Ir$_{8}$Li$_{3}$Ge$_{5}$ (Pm$\bar{3}$m, #221) by DFT-PBEsol => magnetic moment per atom 0.00 μB per atom
Nb$_{4}$RbO$_{10}$ (C2/m, #12) by DFT-r2SCAN => cell volume per atom 18.5 Å^3/atom
GaZr$_{2}$ (P6$_{3}$/mmc, #194) by DFT-r2SCAN => crystal density 6.99 g/cc, energy above the lowest-energy combination of other phases 40 meV/atom, atomisation energy per atom 5.22 eV per atom, D(E$_{F}$) 0.93 per eV per atom
Zr7WN8 (Fm-3m) by DFT-r2SCAN => enthalpy of formation -1.68 eV per atom
NiCu$_{8}$Ca$_{7}$O$_{16}$ (Amm2, #38) by r²SCAN+U => energy above the lowest-energy combination of other phases 52 meV/atom
TiAg$_{2}$BaS$_{4}$ (I222, #23) by DFT-r2SCAN => crystal density 4.55 g/cc, energy above the lowest-energy combination of other phases 1 meV/atom, atomisation energy per atom 4.29 eV per atom
Ti$_{5}$ScN$_{4}$ (C2/m, #12) by DFT-r2SCAN => bulk modulus K 205 GPa
Zn$_{3}$AsTe$_{2}$ (Pbca, #61), (010) facet by r²SCAN+rVV10 (remark: perhaps lowered by a distortion) => surface energy per unit area 0.46 J/m²
Cs$_{3}$SbS$_{4}$ (Pnma, #62) by DFT-r2SCAN => calculated smallest direct gap 2.69 eV
Co$_{2}$GeAs$_{5}$ (P1, #1), treated as non-magnetic by DFT-r2SCAN => enthalpy of formation -0.18 eV per atom
CuZr$_{4}$C$_{2}$ (P6$_{3}$/mmc, #194), (0001) facet by DFT-r2SCAN => electron work function 4.53 eV
MgBaO$_{2}$ (P3$_{1}$21, #152) by DFT-HSE06 => calculated smallest direct gap 4.82 eV